crystal  space group  method  result
Li2S  Pnma  r2SCAN meta-GGA  reflectivity at 58.4 nm (TDDFT) 4.6 %; reflectivity at 30.4 nm (TDDFT) 0.10 %; attenuation length at a wavelength of 58.4 nm from time-dependent DFT 33.3 nm; attenuation length at a wavelength of 30.4 nm from time-dependent DFT 686.9 nm; optical penetration depth at 30.4 nm divided by that at 58.4 nm 20.6
Pt4B  R3c  r2SCAN meta-GGA  reflectivity at 58.4 nm (TDDFT) 20.8 %; reflectivity at 30.4 nm (TDDFT) 3.05 %; attenuation length at a wavelength of 58.4 nm from time-dependent DFT 4.7 nm; attenuation length at a wavelength of 30.4 nm from time-dependent DFT 10.1 nm
MgTeO4  I41md  r2SCAN meta-GGA  reflectivity at 58.4 nm (TDDFT) 18.5 %; reflectivity at 30.4 nm (TDDFT) 0.58 %; attenuation length at a wavelength of 58.4 nm from time-dependent DFT 6.2 nm; attenuation length at a wavelength of 30.4 nm from time-dependent DFT 21.7 nm
Li3P  P63/mmc  DFT-LDA  reflectivity at 58.4 nm (TDDFT) 2.6 %; reflectivity at 30.4 nm (TDDFT) 0.04 %; attenuation length at a wavelength of 58.4 nm from time-dependent DFT 54.2 nm; attenuation length at a wavelength of 30.4 nm from time-dependent DFT 709.6 nm; optical penetration depth at 30.4 nm divided by that at 58.4 nm 13.1